We ran r²SCAN+rVV10 on the reaction P-O + H2 → P-H + H-O of one molecule with one P-O bond in BPSG dielectric containing three boron and two phosphorus atoms per 14 silicon atoms (represented by Si$_{28}$B$_6$P$_4$O$_{75}$) (in the product state for a representative 1.56 Å P–O bond, attacked P coordinated by 4 O, leaving O by 1 P and 1 Si at 147° to the bond) (remark: the glass is a bond-switching model) and found that its Bader charge on P at the site of attack is 3.50 e, its net Bader charge on the departing O is -1.53 e, its net atomic charge of the molecule's attacking H from Bader analysis is -0.48 e and its Bader charge on the transferred H atom is 0.70 e.